Calculated properties

With hybrid DFT (HSE06), we obtain for a Cu-for-Zn substitution (Cu_Zn) in cubic ordered Mg0.125Zn0.875Se in F-43m (atomically ordered alloy, substitution at the 4b Wyckoff site, 4 neighbouring Se atoms, average site–Se distance 2.47 Å) (remark: this method missed its lab check on levels) an emission width at 300 K (electron capture at charge 0) of 0.25 eV.